{"formula": "reaction Al(Me-amd)* → Al* + Me-amd* on Ru(10-15)", "case": "Me-amd: N,N'-dimethylacetamidinate", "xc": "harmonic transition-state theory on RPBE//rev-vdW-DF2", "decadic logarithm of the forward rate coefficient in s⁻¹ at 200 °C": 10.9, "decadic logarithm of the forward rate coefficient in s⁻¹ at 300 °C": 11.3, "decadic logarithm of the forward rate coefficient in s⁻¹ at 400 °C": 11.6, "log10 of the site-normalized backward rate constant in s⁻¹ at unit coverages, 300 °C": 7.9}
{"formula": "SiHOC(CH3)(CHC(CH3)(O))* → SiOC(CH3)(CHC(CH3)(O))* + H* on Mo(321)", "xc": "harmonic transition-state theory on RPBE//rev-vdW-DF2", "decadic logarithm of the forward rate coefficient in s⁻¹ at 200 °C": 13.0, "decadic logarithm of the forward rate coefficient in s⁻¹ at 300 °C": 13.1, "decadic logarithm of the forward rate coefficient in s⁻¹ at 400 °C": 13.1, "log10 of the site-normalized backward rate constant in s⁻¹ at unit coverages, 300 °C": 8.0}